Calculated properties

When V₄MgCu₃O₁₄ (P1, No. 1) (temperature: 300) is calculated with PBEsol, the proportion of heat-carrying phonon scattering caused by 4-phonon interactions at 300 K (Peierls-Boltzmann equation, DFT-PBEsol) is 30.6 % and the PBEsol BTE phonon MFP at 50% thermal conductivity accumulation at 300 K is 8.0 nm.
When Mn₂Co₂MgO₈ (Imm2, No. 44) (temperature: 300) is calculated with PBEsol, the proportion of heat-carrying phonon scattering caused by 4-phonon interactions at 300 K (Peierls-Boltzmann equation, DFT-PBEsol) is 2.7 % and the PBEsol BTE phonon MFP at 50% thermal conductivity accumulation at 300 K is 123.4 nm.